DFT results

At the r²SCAN level, YRhP (space group I41md) (remark: metallic, and in good metals electrons carry most of the heat) shows a bulk over shear modulus of 3.10, a longitudinal sound speed of 5.51 km/s, a transverse sound speed of 2.62 km/s, a mean sound speed of 2.95 km/s, a Debye temperature of 332 K and a minimum lattice thermal conductivity of 0.86 W/(m K). According to r²SCAN, MgNiPt₄Ga₂ (space group P4/mmm, no. 123) has a bulk modulus of 196 GPa. According to r²SCAN, Ag₂Mg₂AsO₆ (space group C2/m, no. 12) has an elastic constant (C46) of -5.2 GPa. At the r2SCAN+rVV10 level, C₁₂H₁₁HgI₂N₉O (space group P1̄, no. 2) shows a volume of 12.4 Å³ per atom. At the r²SCAN level, Ba2PdPtZn6 (space group Fm-3m) shows a unscreened plasma energy of free electrons of 2.88 eV, a lowest plasmon of 1.18 eV, a width of clear window above plasmon of 0.00 eV, a sunlight absorbed by an opaque piece of 55 %, a daylight through a 10 nm film of 28 % and a mean interband ε2 from 800 to 2500 nm of 12. According to r²SCAN, Sc₈CuGa₂ (space group C2/m, no. 12) has a nearest neighbours (Sc–Cu) of 2.68 Å and a nearest neighbours (Sc–Ga) of 2.79 Å. At the HSE06 level, In₂O(TeO₃)₂ (space group C2/c, no. 15) shows a theoretical least direct gap of 4.13 eV, a theoretical band gap with spin-orbit coupling of 3.98 eV and a theoretical least direct gap with spin-orbit coupling of 4.10 eV. According to r2SCAN+U, CuGa₂O(SeO₃)₃ (space group Pmna, no. 53) has an electrons per atom (filled shells, Cu 3d) of 9.2, a band centre from the valence band top (filled shells, Cu 3d) of -3.33 eV, an electrons per atom (filled shells, Ga 4s) of 0.5, a band centre from the valence band top (filled shells, Ga 4s) of -6.35 eV, an electrons per atom (filled shells, Ga 4p) of 0.8 and a band centre from the valence band top (filled shells, Ga 4p) of -4.35 eV. At the r2SCAN+rVV10 level, Sr₂CuZrSe₅ (space group Cmc2₁, no. 36) shows a field gradient Vzz (Cu) of -2.25 ×10²¹ V/m², a field gradient's asymmetry (Cu) of 0.49, a quadrupole coupling size (Cu) of 12.0 MHz, a highest NQR line (Cu) of 6.22 MHz, a field gradient Vzz (Zr) of -4.75 ×10²¹ V/m² and a field gradient's asymmetry (Zr) of 0.21. At the r2SCAN+rVV10 level, K3Cr2P3S12 (space group P21/c) shows a mean field temperature of 44 K, a Curie Weiss temperature of 21 K, a magnon bandwidth of 13 meV and a fastest magnon speed of 2.5 km/s. According to r²SCAN, TmCd2SbO6 (space group R3) (remark: 4f levels left out) has an energy above hull of 0.0 meV/atom, a density of 7.88 g/cm³ and a formation energy with spin-orbit coupling of -2.117 eV/atom. At the r²SCAN level, ErFe₄Ge₂ (space group P4₂/mnm, no. 136) shows a plasma frequency of 3.35 eV, a rms Fermi velocity of 3.63 ×10⁵ m/s, a resistivity times mean free path of 18.9 ×10⁻¹⁶ Ω m², a lowest plasma frequency of 3.10 eV, a highest plasma frequency of 3.81 eV and a resistivity times mean free path along best axis of 16.0 ×10⁻¹⁶ Ω m². At the r²SCAN level, KCu3Se2 (space group C2/m) shows an electrons per atom (filled shells, K 3p) of 6.0, a band centre from the valence band top (filled shells, K 3p) of -14.93 eV, an electrons per atom (filled shells, Cu 3d) of 9.8, a band centre from the valence band top (filled shells, Cu 3d) of -2.54 eV, an electrons per atom (filled shells, Se 4p) of 5.0 and a band centre from the valence band top (filled shells, Se 4p) of -3.83 eV. At the r²SCAN level, kappa-phase Hf₉Mo₄As shows a formation energy of -0.29 eV per atom. According to r²SCAN, SrNi₂ (space group C2/m, no. 12) has a unscreened plasma energy of free electrons of 2.67 eV, a least unscreened plasma energy over polarisations of 1.61 eV, a lowest plasmon of 8.35 eV, a plasmonic quality −ε1/ε2 at 633 nm of 0.13, a sunlight absorbed by an opaque piece of 44 % and a daylight through a 10 nm film of 32 %. According to r2SCAN+rVV10, C15H20N2O2 (space group C2) has a mean Bader charge (C) of 0.13 e, a mean Bader charge (H) of 0.15 e, a mean Bader charge (O) of -1.25 e and a mean Bader charge (N) of -1.24 e.